Simulation summary

compound & symmetry & case & theory & remark & result \\
\hline
Mo3Al & Pm-3n & Mg on Al's site & DFT-r2SCAN & not checked against measurements & formation energy relative to that of Mg's most stable site (extreme Mo-rich limit, where a native defect costs no energy) 0.00 eV; formation energy relative to that of Mg's most stable site (extreme Al-rich limit, where a native defect costs no energy) 0.82 eV; formation energy relative to that of Mg's most stable site (chemical potentials midway between their two extremes) 0.00 eV \\
Al1 Cu1 & No. 12 & point defect $\mathrm{Mg_{Cu}}$, Cu sublattice 4i, first neighbor Al, first-neighbor distance 2.38 Å, cell choice β = 125° & RPBE & not checked against measurements & formation energy relative to that of Mg's most stable site (extreme Cu-rich limit, where a native defect costs no energy) 1.37 eV; formation energy relative to that of Mg's most stable site (extreme Al-rich limit, where a native defect costs no energy) 0.57 eV; formation energy relative to that of Mg's most stable site (chemical potentials midway between their two extremes) 0.97 eV \\
Co1 Si2 & No. 225 & point defect $\mathrm{Mg_{Si}}$ & DFT-r2SCAN & not checked against measurements & formation energy relative to that of Mg's most stable site (extreme Co-rich limit, where a native defect costs no energy) 0.00 eV; formation energy relative to that of Mg's most stable site (extreme Si-rich limit, where a native defect costs no energy) 0.35 eV; formation energy relative to that of Mg's most stable site (chemical potentials midway between their two extremes) 0.11 eV \\